compound; symmetry; system; functional; remark; surface energy [J/m²]
BN; F-43m, no. 216; (110) surface, 6.4-Å-thick slab; GGA-PBEsol; doubtful: it includes the strain energy of another functional's geometry; 3.2
CoNiSi; Pnma; (001) surface, 10.5 Å film; GGA-PBEsol; -; 2.5
anatase HfO2; -; (001) surface, 13.1-Å-thick slab; GGA-PBEsol; -; 1.4
InSb; Imm2; (100) surface, 8.4 Å film; SevenNet-0 (machine-learned potential); -; 0.2